First-principles data

Compound  Space group  Theory  Real part of the dielectric function at 633 nm  Imaginary relative permittivity (2nk) at 633 nm
CoPd3  R-3m, #166  DFT (r2SCAN)  -14  22
Ca4Mg3Cu2  C2/m, #12  DFT (r2SCAN)  -10  6.6
TaV2B  Cmcm  DFT (r2SCAN)  4.2  25
Cu2In2Sn  C2/c, #15  DFT (r2SCAN)  -28  30